Computed values

formula	space group	system	method	density of states within about 0.2 eV of the Fermi level [states/eV per atom]
(11-20)-oriented Al4 Hg1 Ni1 surface	R-3m	4.1-Å-thick slab	PBEsol	0.528